DFT results

Formula, Symmetry, Method, Volume [Å3/atom]
TaNb3VN5, P3m1, DFT-PBEsol, 10.2